First-principles data

crystal	system	functional	remark	result
substrate-free ZrO2 film with a thickness of 8 cation layers, cut parallel to the (011) plane of the polar Pca21 crystal	polar axis c, with 1 × (F⁻ added on the positive face and H⁺ added on the negative face) per 38 Å² cell	r2SCAN+rVV10	the same calculation in HSE06 missed its lab check; sensitive to the arrangement of H; the k-mesh can miss a band edge	ionisation energy (from the bulk band edge, polarization's positive face) 8.49 eV; ionisation energy (from the bulk band edge, polarization's negative face) 6.11 eV
substrate-free HfO2 film with a thickness of 6 cation layers, cut parallel to the (101) plane of the polar Pca21 crystal	polar axis c, with 1 × (F⁻ added on the positive face and O replaced by F on the negative face) per 36 Å² cell	r2SCAN+rVV10	not checked against measurements; the k-mesh can miss a band edge	ionisation energy (polarization's positive face) 7.11 eV; ionisation energy (polarization's negative face) 7.52 eV; electron affinity (polarization's positive face) 2.72 eV; electron affinity (polarization's negative face) 3.12 eV; computed band gap (counting any surface states) 4.39 eV
substrate-free Hf0.5Zr0.5O2 film with a thickness of 8 cation layers, cut parallel to the (011) plane of the polar Pca21 crystal	polar axis c, Hf and Zr in alternate planes, with 2 H2O taken up on each face per 37 Å² cell	one-shot HSE06 on r2SCAN+rVV10 orbitals and geometries	not checked against measurements; it may have no barrier to the lower form; sensitive to the arrangement of H; only metastable; the k-mesh can miss a band edge	ionisation energy (polarization's positive face) 4.92 eV; ionisation energy (polarization's negative face) 7.07 eV; electron affinity (polarization's positive face) 0.68 eV; electron affinity (polarization's negative face) 2.82 eV; computed band gap (counting any surface states) 4.24 eV